Computed values

When InAgNi2 (space group P-3m1) is calculated with N12, the density of states within about 0.4 eV of the Fermi level is 0.823 states/eV per atom.

When Ru2La2GeSi (space group P4mm) is calculated with optB88-vdW, the density of states within about 0.4 eV of the Fermi level is 0.683 states/eV per atom.

When a molybdenum substitutional on niobium (Mo_Nb) in NbTa2CN2 (space group P3m1) (site fraction 1/4) is calculated with r2SCAN+SOC, the density of states within about 0.4 eV of the Fermi level is 0.364 states/eV per atom.

When a neutral vacant selenium site (Vac_Se) (site 4 of 6) in MoWTaSe6 (space group Cm) (27 atoms per supercell) is calculated with HSE12, the density of states within about 0.4 eV of the Fermi level is 0.217 states/eV per atom.